Simulation summary

α-cristobalite SiO$_{2}$ (space group P4$_{1}$2$_{1}$2) / MACE-MPA-0 (machine-learned potential) / energy relative to the I4/mmm structure: -9.18 meV/atom